Calculated properties

LAK on r²SCAN geometries gives Zn-doped AlAs (F-43m, 6.8×10²⁰ cm⁻³, 3.12% of Al sites substituted) (periodic array of neutral dopants, at the undoped r2SCAN lattice, no spin-orbit coupling) (remark: the same calculation in HSE06 missed its lab check) a theoretical shift in bandgap energy from the undoped to the doped crystal (host-like band edges) of -0.059 eV.
r²SCAN+rVV10//rev-vdW-DF2 gives the reaction Zr(CH3)2Cp2* + H* → Zr(CH3)Cp2* + CH4* on Al-terminated D023-ZrAl3(110) (remark: this method puts whole depositions too far uphill) a reaction energy E_rxn, non-interacting separate adsorbates of -0.80 eV.
r²SCAN molecular dynamics gives the recoil ejection of F from the surface of clean Mo(100) + 1.3 F/nm² (kick along the outward normal to the F atom, which has 2 F-Mo bonds to the surface and is outermost, 0.79 nm² cell at 0 K, one trajectory after a recoil of 5.767 eV) (remark: the fragment may still share charge with the slab where its flight was stopped) a maximum attractive force on the departing F atom of 2.68 eV/Å, a vertical rise Δz of F at maximum force of 0.54 angstrom, a polar angle of the outgoing velocity as the F comes free of 0 degrees, an in-plane kinetic energy of F on leaving the surface of 0.00 eV, a slab kinetic energy as the F atom clears the surface of 0.04 eV and a max. displacement in the slab as the F gets clear of 0.06 angstrom.
HSE06 predicts that Si on C's site near the interface of nitrided SiO2 on 4H-SiC(11-20) (6.8 Å into the 4H-SiC from interface 2, at a site bonded to 4 Si) (remark: one site in one model; one charge is only metastable; this method missed its lab check) has an Et − Ev (+2/+1), 4H-SiC of -0.12 eV, an EC − ε(+2/+1) of 4H-SiC of 3.26 eV, a defect level (+2/+1) above EV of a-SiO2 of 2.47 eV and a conduction band minimum of amorphous SiO2 minus the (+2/+1) charge transition level of 5.00 eV.
a mean-field microkinetic model on RPBE//rev-vdW-DF2 (worse than guessing on published processes) gives a thermal ALD recipe for NiAl that doses cyclopentadienyl allyl nickel and then AlH(CH3)2 onto the Al-terminated NiAl(100) substrate (doses: 10 Pa for 2 s then 100 Pa for 10 s, with 5 s purges) (remark: this model missed its lab check; growth from the precursor alone may be false; the precursor already loosens a ligand as it lands; the model has no sink for the precursor's carbon, so any that stays limits growth; saturation is unsure, as dense layers rebuild the surface; no growth of NiAl, with solid Al4C3 favoured; that may be false, as this functional puts deposition too far uphill; not yet steady) a net Al gain per ALD cycle at a substrate temperature of 100 °C of 0.093 atoms/nm² and a net Ni gain per ALD cycle at a substrate temperature of 100 °C of 0.00 atoms/nm².
HSE06+D3(BJ) gives interstitial hydrogen near the interface between amorphous Al2O3 and monolayer WSe2 (0.4 Å into the monolayer WSe2 from interface 2, bonded to 1 O at charge +1, bonded to 1 Al at charge -1) (remark: one site in one model; this method missed its lab check) an a_iso (183W, atom with the most spin, q = 0) of 32.1 MHz.
r²SCAN+rVV10//rev-vdW-DF2 gives Ta(NH2)I4(ads) → Ta(NH2)I3(ads) + I(ads) on ε-TaN(10-11) (N termination) (remark: the same calculation in rev-vdW-DF2 missed its lab check) an energy barrier for the surface reaction from the adsorbed initial state of 0.06 eV.
r²SCAN+rVV10 predicts that Mn_3 on unpassivated Si(100) p(2×2) (buckled-dimer reconstruction) (unreacted with the surface) (remark: this method missed its lab check; an atom lies within the surface; may include a change of the surface itself; the heaped form may be barely stable, or a saddle; the flat form isn't level) has an energy of the non-flat (heaped or upright) geometry referenced to the flat-lying geometry of 0.75 eV.
harmonic transition-state theory on optB88-vdW//rev-vdW-DF2 predicts that the reaction Ir(C2H4)2(Cp)* + H* → Ir(C2H4)2* + CpH* on Ir(211) (remark: the same calculation in rev-vdW-DF2 missed its lab check on barriers; a lower path, on which other bonds change too, may exist; the path's real top is probably higher; only an estimate, as no saddle converged) has a log10 of the reverse rate constant in s⁻¹ at 300 °C, per site at unit coverages of -6.5.
HISS predicts that GeO2/Ge(111) interface with a nearby oxygen vacancy (0.6 Å into the amorphous GeO2 from interface 1, at a site bonded to 2 Ge) (remark: one site in one model; shallow levels aren't counted) has a charge state of lowest formation energy over the whole Ge band gap of 0.00 e.
PBEsol gives the band of the antisymmetric Hf-O stretch of O bonded to two Hf and Ru (mixed with the antisymmetric Hf-O stretch of O bonded to three Hf and Ru; Ru-C stretch of CH bonded to two C and Ru; one mode per cell) at the reacting site after the step O-H* + RuCp2 → O-Ru(C5H5)* + CpH on hydroxylated m-HfO2(-111) surface (OH coverage: 2.3 nm⁻² terminal, 2.3 nm⁻² bridging) (1.3 nm² cell) (remark: not checked against measurements; the product may have lower forms; less sure, as it couples to atoms that were held; rough, from few k-points) an IR intensity per cell summed over both in-plane directions of 250 km/mol.
harmonic transition-state theory on rev-vdW-DF2 predicts that Rh–acac bond scission in Rh(acac)(CO)2* yielding Rh(CO)2* + acac* on Rh(211) precovered by 5.6 Al per nm² (1.78 nm² cell, acac: acetylacetonate) (remark: this method missed its lab check on clean surfaces' barriers; the barrier may be too high, as the path starts above the reactants' lowest state; may be too fast, as any rise to the separated fragments isn't counted; further bonds break past the saddle) has a log10 of the reactive sticking probability at 300 °C of 0.0.